Calculations on a single Mn adatom at a close-packed step of Al(100) with transition-state theory on PBEsol with r2SCAN+rVV10's prefactor (remark: the same calculation in r2SCAN+rVV10 missed its lab check on barriers; the adatom is metastable, as it's lower once it enters or rearranges the surface) yield a k$_{hop}$,down per path (T = 25 °C) of 1.1e-09 s⁻¹, a k$_{hop}$,down per path (T = 100 °C) of 2.5e-05 s⁻¹, a k$_{hop}$,down per path (T = 250 °C) of 2.4 s⁻¹ and a k$_{hop}$,down per path (T = 400 °C) of 1400 s⁻¹. Calculations on substitutional Ga on an Al site near the amorphous Al$_{2}$O$_{3}$/amorphous InGa$_{3}$Zn$_{2}$O$_{8}$ interface (4-coordinated site (all O) in amorphous Al$_{2}$O$_{3}$, 0.3 Å away from interface 2) with DFT-HSE06 (remark: one site in one model; shallow levels aren't counted) yield an equilibrium trap charge state with E$_{F}$ at E$_{v}$ of a-InGa$_{3}$Zn$_{2}$O$_{8}$ of 2 e and a stable charge state at the CBM of amorphous InGa$_{3}$Zn$_{2}$O$_{8}$ of 0.00 e.